DFT results

Within r2SCAN, hexagonal La4NS3Cl3 [P6_3mc] is found to have a constant-volume specific heat capacity at 298 K of 0.329 J/g·K.

Within r2SCAN, orthorhombic Ca3Sn2O7 [Cmc2_1] (at 300 K) is found to have a lattice thermal conductivity κL of an individual 100 nm crystallite along the a axis of 2.8 W m⁻¹ K⁻¹, a b-axis lattice thermal conductivity of a single 100 nm grain of 3.5 W m⁻¹ K⁻¹ and a single-grain lattice thermal conductivity κl (c axis, 100 nm grain) of 3.9 W m⁻¹ K⁻¹.